Calculated properties

interstitial Mo in organosilicate glass (SiCOH) with a CH3/Si ratio of 2/3, q = 0, cell-to-cell mean | r2SCAN (remark: the glass is a bond-switching model) | atoms-in-molecules charge of Mo in the pre-migration state: 1.01 e | total magnetisation at the starting point of the migration path: 4 Bohr magnetons | distance between Mo and the closest neighboring atom in the initial configuration for migration: 1.73 Å | deformation energy of the glass, initial site of the hop: 5.07 eV